First-principles data

Cm6HfO12 (#148) / DFT (r2SCAN) / net magnetisation: 40 μB per formula unit / spontaneous magnetization: 1.67 T / spin polarization P at the Fermi energy: 100 %
RbKSb2S4 (C2) / r2SCAN+rVV10 / C46: 0.6 GPa
Ni2RhTe6 (#162) / r2SCAN+rVV10 / Re(ε) at 633 nm: -5.4 / dielectric loss factor ε″ at 633 nm wavelength: 24
Cs2NbCl4F2 (I4/mmm) / r2SCAN+rVV10 / effective mass of holes in the a–b plane: 32 mₑ / hole effective mass along c: 30 mₑ
La2Rh3Ga5 (#72) / DFT (r2SCAN) / La-5d N(EF) per eV per La atom: 0.59 / La-4f N(EF) per eV per La atom: 0.070 / Rh-4d N(EF) per eV per Rh atom: 0.39 / Ga-4s N(EF) per eV per Ga atom: 0.040 / Ga-4p N(EF) per eV per Ga atom: 0.33
C14H19NO (P21) / r2SCAN+rVV10 / modulus of the nitrogen nuclear quadrupole coupling e²Qq/h: 4.61 MHz / highest nuclear quadrupole resonance frequency of nitrogen: 3.71 MHz
AuAsSe (#29) / r2SCAN+rVV10 / per-atom electron population of the occupied Se(4p) states: 4.4 / Se 4p-band center vs. VBM (occupied states): -3.60 eV
CuAlCl5 (#15) / r2SCAN+rVV10 shifted to the HSE06 gap / b-axis refractive index at 589 nm: 1.76 / index of refraction at 19° to the a-axis for a wavelength of 589 nm: 2.24 / refractive index (589 nm, 10° from c): 2.33
TiTa3Nb3 (#11) / DFT (r2SCAN) / bare intraband plasma frequency ħω_p: 5.06 eV / minimum unscreened plasma energy over polarizations: 4.69 eV / lowest-energy plasmon: 13.86 eV / plasmonic FOM (−Re ε/Im ε) at 633 nm: 0.37 / solar absorptance of an opaque sample: 31 % / fraction of daylight transmitted by a 10-nm-thick film: 33 %
RhPt5Sn2 (#55) / DFT (r2SCAN) / main component Vzz of the EFG tensor at Rh: -4.92 ×10²¹ V/m² / asymmetry parameter η of the Rh EFG tensor: 0.32 / main component Vzz of the EFG tensor at Sn: 1.66 ×10²¹ V/m² / asymmetry parameter η of the Sn EFG tensor: 0.45
NaAg2YF6 (#12) / DFT (r2SCAN) / average Na Bader charge: 0.91 e / average Ag Bader charge: 0.77 e / average Y Bader charge: 2.37 e / average F Bader charge: -0.80 e
CsSc(CO3)2 (#15) / r2SCAN with spin–orbit coupling / r2SCAN+SOC band gap: 4.06 eV